DFT results

- tetragonal Ni₅Co [P4/mmm]: HSEsol mean atomic volume 10.6 Å³/atom
- orthorhombic Cu₂Rb₂TeSe [Amm2]: DFT-PBEsol (remark: without LO-TO splitting) ω_max(Γ) 322 1/cm
- kesterite copper zinc germanium sulfide [I4̄], +3% biaxial strain in (110), no Poisson relaxation: DFT-HSE06 (remark: without LO-TO splitting) ω_max(Γ) 359 1/cm
- orthorhombic MnSr₂O₃ [Immm], under uniaxial strain of -0.5% in the [010] direction: SevenNet-0 (machine-learned potential) (remark: without LO-TO splitting) ω_max(Γ) 449 1/cm
- orthorhombic InRbSe [Cmcm], under uniaxial strain of +2% in the [010] direction: DFT-PBEsol mean atomic volume 33.3 Å³/atom
- hexagonal Cu₃Ir₂Pt [P6̄m2], +2.25% equibiaxial strain in (0001): DFT-r2SCAN DOS within ~0.2 eV of EF 1.160 states/eV per atom, average in-plane stress (tensile positive) 9.395 GPa
- Ca2AlTaO6 [Fm-3m]: r2SCAN+D3(BJ) wavenumber of the lowest-lying optical phonon at the Brillouin zone centre (negative if imaginary) -199.9 1/cm, average electronic part of the relative permittivity 4.026, n∞ (orientational average) 2.006, refractive index difference ne − no 0.000
- MgZnCd2Te4 [Cm], +1.5% biaxial strain in the (010) plane: DFT-r2SCAN wavenumber of the lowest-lying optical phonon at the Brillouin zone centre (negative if imaginary) 32.83 1/cm, average electronic part of the relative permittivity 6.886, n∞ (orientational average) 2.624
- stannite GaZn₂CuSe₄: DFT-PBEsol mean atomic volume 21.9 Å³/atom
- monoclinic In₆P₄SbAs [Cm]: DFT-HSE06 mean atomic volume 27.6 Å³/atom
- monoclinic IBrCl₂ [Cm]: AFQMC cohesive energy 1.387 eV atom⁻¹
- cubic GaFeIrSc [F4̄3m]: DFT-r2SCAN calculated band-gap energy 0.00 eV